Calculated properties

PaTaTc2 (space group No. 225) by PBEsol, at 300 K with vibrations → volume at 300 K with vibrations by PBEsol 17.59 Å³ per atom
La2GeCl2 (space group C2/m) by r2SCAN+rVV10 → spin polarisation of the current, negative for the minority spin 0.0 %, root-mean-square Fermi velocity 3.23 10⁵ m/s, lowest plasma frequency of any direction 0.80 eV, resistivity times mean free path 44.0 10⁻¹⁶ Ω m², resistivity times mean free path, along the best axis 20.2 10⁻¹⁶ Ω m², resistivity times mean free path, along the worst axis 134.4 10⁻¹⁶ Ω m²